Simulation summary

gaseous RuI3⁺, quintet, cation of: ruthenium triiodide by PBE0-D3(BJ)//ωB97X-D3(BJ) (remark: a ground state's spin is unsure) → spin-state splitting E_triplet − E_quintet (no ZPE) 0.07 eV
gaseous FeS, name: iron monosulfide by PBE0-D3(BJ)//ωB97X-D3(BJ) (remark: the triplet is spin-contaminated, so the true gap may differ much) → spin-state splitting E_triplet − E_quintet (no ZPE) 0.82 eV
gaseous MoHF2⁻, quintet, anion of: difluorohydridomolybdenum by PBE0-D3(BJ)//ωB97X-D3(BJ) → spin-state splitting E_triplet − E_quintet (no ZPE) 0.54 eV
gaseous OsF4, name: osmium tetrafluoride by r²SCAN-D4//ωB97X-D3(BJ) (remark: a ground state's spin is unsure) → spin-state splitting E_triplet − E_quintet (no ZPE) -0.07 eV